Formula; Case; Functional; Remark; Lower limit of log10 of the uptake rate on TiSi2(001) over that on SiO2 at 150 °C; Lower limit of log10 of the uptake rate on TiSi2(001) over that on SiO2 at 250 °C; Upper-bound log10 uptake-rate ratio TiSi2(001)/SiO2 at 150 °C; Upper-bound log10 uptake-rate ratio TiSi2(001)/SiO2 at 250 °C
clean C54-type TiSi2(001) in comparison with amorphous SiO2 at a surface OH concentration of 4.1 per nm²; initial uptake of bis(cyclopentadienyl)dihydridomolybdenum with no inhibitor, partial pressure of the precursor: 10 Pa; transition-state theory on rev-vdW-DF2//r²SCAN+rVV10 (no better than guessing on published processes); "this method missed its lab check on sticking probabilities; first steps on ideal surfaces, not a film's selectivity; one patch of a glass that a learned potential made; the limits are for a further step that takes 1 s or no time; the slab has a lower form; this approach missed its lab check on selectivity; uptake on SiO2 may be too high; uptake on TiSi2(001) may be too high"; 4.5; 4.5; 7.5; 6.9